alpha-quartz SiO2, interstitial F atom, charge 0, spin 1/2, about C1 symmetry, nucleus: Si with 1 F at 1.62 Å and 4 O at 1.62 to 2.04 Å, 2.04 Å from the atom with the most spin | DD-PBE0 on HSE06 geometries (remark: the isotropic part lacks core polarization) | isotropic ²⁹Si hyperfine coupling a 8.50 MHz | axial ²⁹Si hyperfine coupling b (A∥ = a + 2b) -0.55 MHz
beta-Si3N4 in #176, substitutional Pt impurity at the Si site, charge -3, spin 1/2, about C1 symmetry, nucleus: Si with 4 N at 1.70 to 1.76 Å, 2.84 Å from the atom with the most spin | PBEsol on HSE06 geometries (remark: the isotropic part lacks core polarization) | isotropic ²⁹Si hyperfine coupling a 3.71 MHz | axial ²⁹Si hyperfine coupling b (A∥ = a + 2b) -0.61 MHz
diamond cubic Si in #227, Zn–vacancy pair, charge -1, spin 1/2, about Cs symmetry, nucleus: Si with 3 Si at 2.35 to 2.39 Å and 1 Zn at 2.73 Å, 5.51 Å from the atom with the most spin | DD-PBE0 on HSE06 geometries (remark: the isotropic part lacks core polarization) | isotropic ²⁹Si hyperfine coupling a -215 MHz | axial ²⁹Si hyperfine coupling b (A∥ = a + 2b) -18.2 MHz
zinc-blende SiGe, interstitial Fe atom, an ordered alloy, charge 0, spin 1, about Td symmetry, nucleus: Si with 4 Ge at 2.40 Å, 6.05 Å from the atom with the most spin, mean of 12 alike | DD-PBE0 on HSE06 geometries (remark: the isotropic part lacks core polarization) | isotropic ²⁹Si hyperfine coupling a 0.62 MHz | axial ²⁹Si hyperfine coupling b (A∥ = a + 2b) 0.00 MHz
4H-SiC in P63mc, P on Si's site next to a vacancy of Si, 4H polytype, charge 0, spin 3/2, on the hexagonal site of Si and the quasi-cubic site of Si, about Cs symmetry, nucleus: Si with 4 C at 1.84 to 1.91 Å, 1.84 Å from the atom with the most spin, mean of 2 alike | PBEsol on HSE06 geometries (remark: the isotropic part lacks core polarization) | isotropic ²⁹Si hyperfine coupling a 7.65 MHz | axial ²⁹Si hyperfine coupling b (A∥ = a + 2b) -0.23 MHz
sinoite (Si2N2O), silicon–oxygen divacancy, charge 0, spin 1, about C1 symmetry, nucleus: Si with 1 O at 1.64 Å and 3 N at 1.71 to 1.74 Å, 4.55 Å from the atom with the most spin | PBEsol on HSE06 geometries (remark: the ground state is unsure; the isotropic part lacks core polarization) | isotropic ²⁹Si hyperfine coupling a 3.26 MHz | axial ²⁹Si hyperfine coupling b (A∥ = a + 2b) -1.04 MHz